Computed values

Crystal; Case; Theory; Transition-state interatomic distance of the N–In bond made in the reaction [angstrom]; Transition-state interatomic distance of the H–N bond made in the reaction [angstrom]; d(N–H) at the TS (bond cleaved) [angstrom]; Lower-bound estimate of the transition structure's imaginary frequency [1/cm]
GaN(10-10) clean surface; "reaction NH3(g) → NH2* + H* (dissociative adsorption; NH2 goes to the In atom and H to the N atom) at two bonded surface atoms (bare In and bare N), 1.32 nm² simulation cell"; r2SCAN+rVV10; 2.18; 1.40; 1.26; 1309